Computed values

[rev-vdW-DF2 with HSE06 band edges] Zn4SeS3 [P-43m], interstitial F, an ordered alloy, with the pure elements as reservoirs (remark: a lower state may be missing; not checked against measurements): formation energy with Fermi level in mid gap = -2.15 eV, most stable charge with Fermi level in mid gap = -1 e
[r²SCAN with HSE06 band edges] beta-MoSi2 [P6222], interstitial Au, with the pure elements as reservoirs (remark: an unsure finite-size correction; a lower state may be missing; not checked against measurements): formation energy with Fermi level in mid gap = 6.54 eV, most stable charge with Fermi level in mid gap = 1 e
[rev-vdW-DF2 with HSE06 band edges] normal spinel magnesium aluminate, Ti_i center, with the pure elements as reservoirs (remark: a lower state may be missing; an unsure finite-size correction; not checked against measurements): formation energy with Fermi level in mid gap = 2.79 eV, most stable charge with Fermi level in mid gap = 3 e
[rev-vdW-DF2 with HSE06 band edges] Aurivillius-phase strontium bismuth tantalate [Cmc21], C_O center, on the 8b site with 1 Ta neighbours at a mean 1.89 Å, with the pure elements as reservoirs (remark: an unsure finite-size correction; a lower state may be missing; not checked against measurements): formation energy with Fermi level in mid gap = -0.11 eV, most stable charge with Fermi level in mid gap = 6 e
[rev-vdW-DF2 with HSE06 band edges] wurtzite cadmium selenide, Bi_Se center, with the pure elements as reservoirs (remark: not checked against measurements): formation energy with Fermi level in mid gap = 2.72 eV, most stable charge with Fermi level in mid gap = 0.00 e
[r²SCAN with HSE06 band edges] cubic yttrium oxide, Mn_i center, with the pure elements as reservoirs (remark: a lower state may be missing; not checked against measurements): formation energy with Fermi level in mid gap = 1.59 eV, most stable charge with Fermi level in mid gap = 2 e
[r²SCAN with HSE06 band edges] MgSe8Zn7 [F-43m], Cr_Mg center, an ordered alloy, with the pure elements as reservoirs (remark: not checked against measurements): formation energy with Fermi level in mid gap = 2.25 eV, most stable charge with Fermi level in mid gap = 0.00 e
[HSE06 hybrid DFT] YAl3N4 [Cm], Bi on Y's site, an ordered alloy, with the pure elements as reservoirs (remark: a hybrid suits this metal reservoir poorly; not checked against measurements): formation energy with Fermi level in mid gap = 5.66 eV, most stable charge with Fermi level in mid gap = 1 e, formation energy with Fermi level at valence band top (charge +2) = 2.05 eV, formation energy with Fermi level at valence band top (charge +1) = 3.79 eV, formation energy with Fermi level at valence band top (charge 0) = 6.11 eV, formation energy with Fermi level at valence band top (charge -1) = 9.73 eV
[HSE06 hybrid DFT] MgSe4Zn3 [P-43m], Cu_Mg center, an ordered alloy, with the pure elements as reservoirs (remark: not checked against measurements): formation energy with Fermi level in mid gap = 2.43 eV, most stable charge with Fermi level in mid gap = -1 e, formation energy with Fermi level at valence band top (charge +1) = 2.82 eV, formation energy with Fermi level at valence band top (charge 0) = 2.88 eV, formation energy with Fermi level at valence band top (charge -1) = 3.75 eV
[r²SCAN with HSE06 band edges] GeSi3 [P-4m2], Ce on Ge's site, an ordered alloy, with the pure elements as reservoirs (remark: not converged with the cell's size; not checked against measurements): formation energy with Fermi level in mid gap = 2.45 eV, most stable charge with Fermi level in mid gap = 1 e
[r²SCAN with HSE06 band edges] Al3InP4 [P-43m], Re_Al center, an ordered alloy, with the pure elements as reservoirs (remark: not checked against measurements): formation energy with Fermi level in mid gap = 3.38 eV, most stable charge with Fermi level in mid gap = 0.00 e
[HSE06 hybrid DFT] galena (lead sulfide) [Fm-3m], B_Pb center, with the pure elements as reservoirs (remark: not checked against measurements): formation energy with Fermi level in mid gap = 1.05 eV, most stable charge with Fermi level in mid gap = 1 e, formation energy with Fermi level at valence band top (charge +1) = 0.65 eV
[r²SCAN with HSE06 band edges] luzonite-type AlAs4Ga3, Y_Ga center, an ordered alloy, with the pure elements as reservoirs (remark: not checked against measurements): formation energy with Fermi level in mid gap = -0.48 eV, most stable charge with Fermi level in mid gap = 0.00 e
[rev-vdW-DF2 with HSE06 band edges] Al4AsSb3 [P-43m], Ba_Al center, an ordered alloy, with the pure elements as reservoirs (remark: not converged with the cell's size; not checked against measurements): formation energy with Fermi level in mid gap = 0.87 eV, most stable charge with Fermi level in mid gap = -1 e
[HSE06 hybrid DFT] tausonite (strontium titanate), Au_Ti center, with the pure elements as reservoirs (remark: a hybrid suits this metal reservoir poorly; not checked against measurements): formation energy with Fermi level in mid gap = 11.72 eV, most stable charge with Fermi level in mid gap = 1 e, formation energy with Fermi level at valence band top (charge +1) = 10.06 eV, formation energy with Fermi level at valence band top (charge -1) = 13.69 eV, formation energy with Fermi level at valence band top (charge -3) = 18.42 eV
[r²SCAN with HSE06 band edges] HfSiO4 [I41/amd], interstitial N, in the growth that favours it most, with chemical potentials relative to the elements of -1.03 eV for N (remark: a lower state may be missing; not checked against measurements): formation energy with Fermi level in mid gap = 6.04 eV